DFT results

With HSE06 with spin-orbit coupling where it matters, over all directions, we obtain for orthorhombic Pb2I3Cl in Pmn2_1, orthorhombic (carriers: electrons) an effective mass of electrons of 1.25 m₀.
Calculations on Cd2AsBr in Pmc21 with r2SCAN+rVV10 yield an effective mass of electrons of 0.14 m₀.